DFT results

RhSi (space group P2_13), cleavage fracture on (100) planes, B20 structure, cut between atomic planes 1.43 Å apart, with Rh and Si outermost on both sides
functional: r²SCAN
surface broken bond density Db: 63.9 per nm²
P-wave modulus perpendicular to the plane: 359 GPa

RuTi (space group Pm-3m), cleavage fracture on (111) planes, cut between atomic planes 0.89 Å apart, with Ti outermost on one side and Ru on the other
functional: r²SCAN
surface broken bond density Db: 73.7 per nm²
P-wave modulus perpendicular to the plane: 354 GPa